Calculations on AlCuAgBaSe₄ (I4̄, No. 82) with r²SCAN+rVV10 yield a computed band gap of 0.00 eV.
With HSE, we obtain for Bi₃YPbSi₃O₁₃ (P6₃, No. 173) (temperature: 300) a lattice thermal conductivity along c at 300 K by the Boltzmann equation in HSE06 of 1.00 W/(m K).
With r²SCAN, we obtain for the (011̄2) facet of Sc₂O₃ (scandium sesquioxide) (R3̄c, No. 167) a surface energy of 1.35 J/m².
With phonons alone in r²SCAN, at 300 K, we obtain for CrB4 (Pnnm) a mean free path of electrons at 300 K in r2SCAN, with any correction for spin-orbit coupling of 31.8 nm and a phonon-limited resistivity at 300 K in r2SCAN, with any correction for spin-orbit coupling of 15.88 μΩ cm.
With HSE, we obtain for BeP2 (I-42d) a net moment of 0.00 μB per atom.
Calculations on Sc5MgB4N4 (R-3m) (spin-orbit: if heavy) with r²SCAN yield a phonon-limited resistivity at 300 K along the best direction of 22.59 μΩ cm, a ratio of the highest to the lowest resistivity by direction of 125.07, a phonon-limited resistivity at 77 K by Ziman's formula in r2SCAN, with any correction for spin-orbit coupling of 1.05 μΩ cm, a rise of the phonon-limited resistivity with temperature at 300 K in r2SCAN, with any correction for spin-orbit coupling of 0.542 % per K, a Drude lifetime of the electrons at 300 K in r2SCAN, with any correction for spin-orbit coupling of 23.0 fs and a plasma energy in r2SCAN, with any correction for spin-orbit coupling of 2.51 eV.
Calculations on SnTh₅O₁₂ (Pca2₁, No. 29) with G0W0 with the Wannier-Mott model (from r²SCAN) (remark: with the binding by the Wannier-Mott model) yield an energy of the lowest direct exciton by G0W0 and the Bethe-Salpeter equation of 4.32 eV.
Calculations on the (213̄1) facet of Ti₈Hg₆PbSrO₂₄ (R3̄, No. 148) with r²SCAN yield a surface energy of 1.02 J/m².
Calculations on VBi₂Te₄ (R3̄m, No. 166) with r²SCAN+rVV10 (remark: the magnetic order is undecided) yield a net moment of 0.43 μB per atom.
With a photodiode's simulation (drift-diffusion, with HSE06's gap and AMSET on r²SCAN's bands), we obtain for Ca2Ga2O5 (Pbcm) a photodiode bandwidth of 6.15 GHz, a bandwidth-efficiency product of 6.15 GHz, a saturation current density of 745.8 A/cm² and a quantum efficiency at 248 nm of 100 %.
Calculations on Ag₂TeO₃ (silver(I) tellurite) (P2₁/c, No. 14) with r²SCAN, of the electrons alone, at long wavelengths yield a birefringence of 0.070 and a refractive index of 2.294.
Calculations on Rb₂Te₂ (Pbam, No. 55) (start: r²SCAN) with G₀W₀@r²SCAN yield a least direct gap by G0W0 from r2SCAN of 1.83 eV and an excess of the least direct gap over the band gap by G0W0 from r2SCAN of 0.09 eV.
With r²SCAN, we obtain for Be₂GeSiN₄ (I4̄2m, No. 121) a bulk modulus of 230 GPa.
Calculations on Zr₂Sc₂YN₅ (R3̄m, No. 166) with r²SCAN yield a density of 5.85 g/cm³, an energy above competing phases of 22 meV/atom and a states at Fermi level of 0.20 per eV per atom.
Calculations on Be₄AgCu₅ (P4mm, No. 99) (spin-orbit: if heavy) with r²SCAN with the coupling to phonons yield a Sommerfeld coefficient γ in r2SCAN, with any correction for spin-orbit coupling of 7.05 mJ/(mol K²).
Calculations on NbV₃O₂₀P₄ (Pm, No. 6) with r²SCAN+U yield a density of 3.37 g/cm³ and an energy above competing phases of 14 meV/atom.
With r²SCAN+rVV10, without spin-orbit coupling, at 300 K, we obtain for PdS₂ (palladium disulfide) (R3̄m, No. 166) a density-of-states mass of the electrons of 1.91 mₑ and a density-of-states mass of the holes of 4.02 mₑ.
With HSE06+D3, we obtain for wurtzite aluminium arsenide (P6₃mc, No. 186) a computed band gap of 2.38 eV. Measurements on AlAs (phase not stated) find a band gap of 2.24 eV (4 K).
Calculations on HfCuTlS₃ (Cmcm, No. 63) (temperature: 300) with r²SCAN yield a lattice thermal conductivity along c at 300 K by the Boltzmann equation in r2SCAN of 1.92 W/(m K).
Calculations on Al₁₀Ga₄ZnZr (P4/mmm, No. 123) with r²SCAN yield a resistivity at 300 K of 10.0 μΩ cm.
Calculations on Mo₂O₁₁P₂ (Pc, No. 7) (temperature: 300) with Boltzmann equation in PET-MAD, on a structure that the potential relaxed and DFT didn't yield a mean lattice thermal conductivity at 300 K by the Boltzmann equation in a learned potential of 1.55 W/(m K), a lattice thermal conductivity in its best direction at 300 K by the Boltzmann equation in a learned potential of 2.29 W/(m K), a lattice thermal conductivity in its worst direction at 300 K by the Boltzmann equation in a learned potential of 1.10 W/(m K), a ratio of the best direction's lattice thermal conductivity to the worst's at 300 K by the Boltzmann equation in a learned potential of 2.07, a mean lattice thermal conductivity with one isotope of each element at 300 K by the Boltzmann equation in a learned potential of 1.56 W/(m K) and a mean width of the phonons, as a share of their frequency, at 300 K by the Boltzmann equation in a learned potential of 4.83 %.
With HSE, we obtain for Sc2Pt2BiSb (P-4m2) a volume of 21.9 Å³ per atom.
With r²SCAN+U, we obtain for CuBO₂ (I4̄m2, No. 119) a density of 5.19 g/cm³ and an energy above competing phases of 161 meV/atom.
Calculations on the (001) facet of Hf₅ON₄ (I4/m, No. 87) with r²SCAN yield a surface energy of 1.48 J/m².
Calculations on Be₃₀CuBSe₃₂ (P4̄3m, No. 215) (temperature: 300) with Boltzmann equation in PET-MAD, on a structure that the potential relaxed and DFT didn't yield a mean lattice thermal conductivity at 300 K by the Boltzmann equation in a learned potential of 26.81 W/(m K), a lattice thermal conductivity in its best direction at 300 K by the Boltzmann equation in a learned potential of 26.81 W/(m K), a lattice thermal conductivity in its worst direction at 300 K by the Boltzmann equation in a learned potential of 26.81 W/(m K), a ratio of the best direction's lattice thermal conductivity to the worst's at 300 K by the Boltzmann equation in a learned potential of 1.00, a mean lattice thermal conductivity with one isotope of each element at 300 K by the Boltzmann equation in a learned potential of 33.70 W/(m K) and a mean width of the phonons, as a share of their frequency, at 300 K by the Boltzmann equation in a learned potential of 0.27 %.
Calculations on HgZnO2 (I-4m2) with DD-r²SCANH with spin-orbit coupling yield a computed band gap of 2.96 eV.
Calculations on Al₂Zn₂Y₃Si₄P (R3m, No. 160) with r²SCAN yield a density of 4.05 g/cm³, an energy above competing phases of 25 meV/atom, a cohesive energy of 4.37 eV/atom and a states at Fermi level of 0.16 per eV per atom.
Calculations on VHgO₃ (P1̄, No. 2) with r²SCAN yield a bulk modulus of 38 GPa.
Calculations on MgLi₃Ge₅ (Amm2, No. 38) with r²SCAN yield a ratio of the second-greatest to the greatest of the three principal plasma energies of 0.73, a share of sunlight that a flat surface absorbs of 19 %, a transmittance of daylight through a film 10 nm thick of 18 %, a plasmonic quality −ε1/ε2 at 633 nm of 1.36, a reflectance at 633 nm of 84 % and a contrast of the reflectance between polarisations at 633 nm of 18 points.
Calculations on CdCs₂SiO₄ (C222₁, No. 20) with HSE yield a computed least direct gap of 4.48 eV.
Calculations on TaAlBa₄O₈ (P2₁/c, No. 14) with HSE yield a computed band gap of 5.02 eV.
Calculations on NdAsO4 (P21/c) with r²SCAN+rVV10 yield a density of 5.96 g/cm³ and an energy above competing phases of 14 meV/atom.